{"formula": "a single W adatom on one layer of pseudomorphic Mo on Ta(110)", "xc": "transition-state theory on r²SCAN+rVV10", "remark": "not checked against measurements; the added element's arrangement is assumed", "jump rate per path along the easiest diffusion direction at 25 °C [s⁻¹]": 0.093, "jump rate per path along the easiest diffusion direction at 100 °C [s⁻¹]": 37, "jump rate per path along the easiest diffusion direction at 250 °C [s⁻¹]": 34000, "jump rate per path along the easiest diffusion direction at 400 °C [s⁻¹]": 1.5e+06}